First-principles data

- La24In7GaO48(021) slab (Cm, monoclinic): r²SCAN surface energy 0.81 J/m2
- PdSi(201) slab (P2_13, cubic): r²SCAN surface energy 0.63 J/m2